Calculated properties

Formula	Symmetry	Method	Result
LaPdPt₄	P-6m2, hexagonal	PBEsol	D(E) averaged from about 0.2 eV below to about 0.2 eV above EF 0.713 states/eV per atom; arithmetic mean of the Voigt and Reuss shear moduli 80.58 GPa; Hill Young's modulus EH 212.4 GPa; elastic stiffness c11 295.0 GPa; elastic stiffness c12 145.2 GPa; elastic stiffness c13 132.2 GPa
Nb₆W	C2/m, monoclinic	N12	D(E) averaged from about 0.2 eV below to about 0.2 eV above EF 1.236 states/eV per atom